DFT results

crystal; symmetry; system; method; remark; energy of cleavage [J/m²]
nickel diselenide; P-3m1; isolated sheet, layer count 2; optB86b-vdW; -; 0.72
Hf2SeTe3; Pm; sheet, 2 layers; r2SCAN+D3(BJ); -; 0.35
magnesium tin oxide (MgSn7O8); Amm2; isolated sheet, 1L; rev-vdW-DF2; -; 0.38
ordered InTe0.5Se0.5; Cm; isolated sheet, layer count 4; r2SCAN+D4; -; 0.31
copper chromium sulfide (Cu2CrS4); I-42m; isolated sheet, 1L; r2SCAN+rVV10; -; 0.35
Sb2S2Te; R-3m; isolated sheet, layer count 3; r2SCAN+D3(BJ); -; 0.32
Hf3SnSe8; P2/m; sheet, 2 layers; rVV10; -; 0.40
CaPS3; R-3; isolated sheet, layer count 3; HSE06+D3; -; 0.19
TiP2O6F2; P-3m1; isolated sheet, layer count 2; rVV10; -; 0.30
CoSb2O3Br2; P-1; isolated sheet, 1L; rVV10; not the ground state; 0.30
MoSTe; Imm2; isolated sheet, layer count 2; rev-vdW-DF2; -; 0.33
hafnium(IV) selenide; R-3m; isolated sheet, 1L; r2SCAN+D3(BJ); -; 0.31
Hf2SiAsTe2; P-4m2; isolated sheet, layer count 2; r2SCAN+D3(BJ); doubtful; 0.44
silver technetium iodide (Ag2TcI6); R-3; isolated sheet, 1L; rVV10; -; 0.39
hafnium niobium tin sulfide (HfNbSnS6); P312; isolated sheet, 1L; rev-vdW-DF2; -; 0.33
niobium(IV) sulfide; R3m; isolated sheet, layer count 4; vdW-DF2; -; 0.40
tin platinum oxide (SnPtO4); C2/m; isolated sheet, layer count 2; r2SCAN+D3(BJ); -; 0.51
2H-cadmium diiodide; -; isolated sheet, layer count 2; rev-vdW-DF2; -; 0.22
PbO; P63mc; sheet, 1 layer; rVV10; -; 0.38
La2SeF2Cl2; R-3m; sheet, 2 layers; vdW-DF2; -; 0.26
ZrSnS3Se; Pmn21; isolated sheet, layer count 3; r2SCAN+D3(BJ); -; 0.31
SnAsSe3; P63mc; sheet, 2 layers; r2SCAN+D3(BJ); -; 0.36
Bi2Sb4Se4Te5; Cm; isolated sheet, 1L; PET-OMAD-S+D3(BJ) (machine-learned potential); -; 0.72
tantalum molybdenum selenide (TaMo4Se10); P1; isolated sheet, layer count 2; rVV10; -; 0.51
Hf2ZrS4Se2; Cm; isolated sheet, 1L; rVV10; -; 0.37
ordered In0.5Ga0.5S0.25Se0.75; Pm; isolated sheet, layer count 2; HSE06+D3; -; 0.19
Bi2S2Te; R-3m; isolated sheet, 1L; rVV10; -; 0.39
tin gold fluoride (SnAu2F8); P-1; isolated sheet, 1L; rVV10; -; 0.33
ordered In0.5Ga0.5S0.5Te0.5; P-3m1; isolated sheet, layer count 3; r2SCAN+D3(BJ); -; 0.29
magnesium platinum oxide (MgPt3O8); R-3m; isolated sheet, layer count 2; MACE-MPA-0+D3(BJ) (machine-learned potential); -; 0.38
InSbO3; R-3; isolated sheet, 1L; rev-vdW-DF2; -; 0.21
In2Sb4Te9; Cm; isolated sheet, layer count 2; HSE06+D3; -; 0.25